{"formula": "Y2BrCl2", "sg": "C2/m", "xc": "r2SCAN+rVV10", "formation energy [eV per atom]": -2.1}
{"formula": "BiCa2SbO6", "sg": "R3", "xc": "DFT (r2SCAN)", "formation energy [eV per atom]": -2.2}